Simulation summary

Within r²SCAN, cleavage fracture along a (111) sheet of H_i defects in Cu [Fm-3m, no. 225] (2.01 H per nm² or 1 per 9 primitive cells of the plane, neutral cell, cut between atomic planes 2.06 Å apart) (remark: not checked against measurements) is found to have a relaxed W_sep (total for the two surfaces) of 2.90 J m⁻².

(111) cleavage with Re replacing Rh atoms at the fracture plane in Rh [Fm-3m, no. 225] (4.0 Re per nm² or 1 per 4 primitive cells of the plane, neutral cell, cut between atomic planes 2.19 Å apart) was studied in PBEsol on rescaled r2SCAN geometries (remark: not checked against measurements; may be of another magnetic state), where its relaxed W_sep (total for the two surfaces) equals 5.22 J m⁻².